MgYRh2Ge2 [P-3m1] / hybrid DFT (HSE06) / elastic stiffness c33 163.2 GPa / elastic stiffness c44 59.71 GPa / Poisson's ratio νH in the Hill approximation 0.281 / polycrystalline longitudinal sound velocity 5.117 km/s / polycrystalline transverse sound velocity 2.825 km/s / θD from elastic constants 362.1 K
CaPdAgSi2 [I-4m2] / DFT (PBEsol) / elastic stiffness c33 176.8 GPa / elastic stiffness c44 51.54 GPa / Poisson's ratio νH in the Hill approximation 0.313 / polycrystalline longitudinal sound velocity 5.339 km/s / polycrystalline transverse sound velocity 2.786 km/s / θD from elastic constants 355.7 K
Na3NO3Se [R3c] / DFT (PBEsol) / elastic stiffness c33 78.60 GPa / elastic stiffness c44 27.27 GPa / Poisson's ratio νH in the Hill approximation 0.319 / polycrystalline longitudinal sound velocity 4.233 km/s / polycrystalline transverse sound velocity 2.185 km/s / θD from elastic constants 299.8 K
Hf4Ru3Zn [P4/mmm], on the lattice of Hf4Fe3Zn / DFT (r2SCAN) / elastic stiffness c33 349.5 GPa / elastic stiffness c44 110.8 GPa / Poisson's ratio νH in the Hill approximation 0.298 / polycrystalline longitudinal sound velocity 5.274 km/s / polycrystalline transverse sound velocity 2.830 km/s / θD from elastic constants 374.7 K
Cr4BC [P4/mbm] / DFT (r2SCAN) / elastic stiffness c33 510.8 GPa / elastic stiffness c44 177.7 GPa / Poisson's ratio νH in the Hill approximation 0.270 / polycrystalline longitudinal sound velocity 8.911 km/s / polycrystalline transverse sound velocity 5.003 km/s / θD from elastic constants 796.3 K
Mn5Ni [P-62m] / DFT (PBEsol) / elastic stiffness c33 567.2 GPa / elastic stiffness c44 134.0 GPa / Poisson's ratio νH in the Hill approximation 0.310 / polycrystalline longitudinal sound velocity 7.304 km/s / polycrystalline transverse sound velocity 3.834 km/s / θD from elastic constants 587.4 K
V7Zn [I4/mmm] / DFT (r2SCAN) / elastic stiffness c33 248.1 GPa / elastic stiffness c44 23.76 GPa / Poisson's ratio νH in the Hill approximation 0.402 / polycrystalline longitudinal sound velocity 5.961 km/s / polycrystalline transverse sound velocity 2.416 km/s / θD from elastic constants 343.6 K
Ba2AlAgO4 [P4/mmm] / DFT (r2SCAN) / elastic stiffness c33 162.8 GPa / elastic stiffness c44 28.15 GPa / Poisson's ratio νH in the Hill approximation 0.314 / polycrystalline longitudinal sound velocity 5.055 km/s / polycrystalline transverse sound velocity 2.633 km/s / θD from elastic constants 350.7 K